First-principles data

When the MoSi2–N–MoSi2 sandwich with C11b-structure (110) leads and 2.8 interlayer atoms per nm² (stacking from bottom to top, close-packed rows parallel) is calculated with PBEsol + Landauer transport (remark: the same calculation in r2SCAN missed its lab check on sharp joins of pure metals; an idealized interface; sensitive to the cell, as the crystal has few channels), the area-specific resistance is 2.58 fΩ m², the average reflection probability R is 23.8 % and the Landauer conductance divided by cross-sectional area is 0.09230 ×10¹⁵ S/m². We ran r2SCAN + Landauer transport on a junction of two fcc Rh(111) electrodes with 12.4 Si atoms per nm² between them (bottom to top, close-packed rows parallel, leads twinned) (remark: this method missed its lab check on sharp joins of pure metals; an idealized interface; it has moments that may be an artifact; a lower structure may exist) and found that its area-specific resistance is 0.706 fΩ m², its average reflection probability R is 60.5 % and its Landauer conductance divided by cross-sectional area is 0.8572 ×10¹⁵ S/m². When the Σ21 (4-21)[11-2] symmetric tilt grain boundary in fcc Al is calculated with r2SCAN + Landauer transport (remark: this method missed its lab check), the area-specific resistance is 0.315 fΩ m², the average reflection probability R is 30.9 % and the Landauer conductance divided by cross-sectional area is 0.9805 ×10¹⁵ S/m². We ran LAK + Landauer transport on the Σ53 (6-41)[11-2] symmetric tilt grain boundary in fcc Ir (remark: the same calculation in r2SCAN missed its lab check) and found that its area-specific resistance is 0.576 fΩ m², its average reflection probability R is 53.5 % and its Landauer conductance divided by cross-sectional area is 0.9300 ×10¹⁵ S/m². When the bcc Mo(110) / 4 atomic planes of hcp Ti(0001) / bcc W(110) junction (lowest layer listed first, matched at 15:14:15 surface cells, strain within 1.2%, close-packed rows parallel) is calculated with r2SCAN + Landauer transport (remark: this method missed its lab check on sharp joins of pure metals; an idealized interface), the area-specific resistance is 3.47 fΩ m², the average electron reflection coefficient, incident from the bottom Mo is 80.7 %, the 1 − T̄ for electrons incident from the upper W (T̄ = mean transmission probability) is 72.9 % and the Landauer conductance divided by cross-sectional area is 0.2215 ×10¹⁵ S/m². When the antiphase boundary in CsCl-type NiAl (plane (3 1 0), displacement 1/2[1 -1 1]) is calculated with r2SCAN + Landauer transport (remark: this method missed its lab check on pure metals' clean boundaries), the area-specific resistance is 0.305 fΩ m², the average reflection probability R is 23.3 % and the Landauer conductance divided by cross-sectional area is 0.7664 ×10¹⁵ S/m². We ran PBEsol + Landauer transport on the fcc Cu(111) / AlNi-terminated Cmmm Ni5Al3(001) junction (listed from the bottom up, matched at 14:3 surface cells, strained by up to 2.5%, close-packed rows parallel) (remark: the same calculation in r2SCAN missed its lab check on sharp joins of pure metals; an idealized interface) and found that its area-specific resistance is 1.47 fΩ m², its average electron reflection coefficient, incident from the bottom Cu is 67.1 %, its averaged electron reflection probability from the overlying Ni5Al3 side is 41.0 % and its Landauer conductance divided by cross-sectional area is 0.3686 ×10¹⁵ S/m². When the Al-rich antiphase boundary on (1 0 0) with displacement vector 1/2[1 -1 0] in L12 Al3Lu is calculated with r2SCAN + Landauer transport (remark: this method missed its lab check on pure metals' clean boundaries), the area-specific resistance is 1.54 fΩ m², the average reflection probability R is 47.0 % and the Landauer conductance divided by cross-sectional area is 0.3048 ×10¹⁵ S/m².